Computed values

Formula, Space group, System, Functional, Isotropic HFCC for ¹³C [MHz], Anisotropic ¹³C HFC A_aniso (A∥ = A_iso + 2A_aniso) [MHz], Local spin population from Voronoi analysis [electrons]
4H-SiC, P63mc, "S on C's site next to vanadium (V, which isn't a vacancy) on Si's site, 4H polytype, charge +2, spin 1/2, on the quasi-cubic site of C and the quasi-cubic site of Si, about Cs symmetry, nucleus: C with 4 Si at 1.86 to 1.89 Å, 4.01 Å from the atom with the most spin, mean of 2 alike", DD-PBE0 on HSE06 geometries, 7.53, 1.08, 0.009